Simulation summary

Al/Rh-terminated RhAl(110) with adsorbed Al(C2H5)
functional: rev-vdW-DF2
d_min(Al–Rh), adsorbate Al to surface Rh: 2.45 Å
nearest-neighbour distance from adsorbate Al to surface Al: 2.90 Å
Al–C bond distance in the adsorbate: 1.97 Å
C–H bond distance in the adsorbate: 1.10 Å
intramolecular C–C bond length of the adsorbed species: 1.54 Å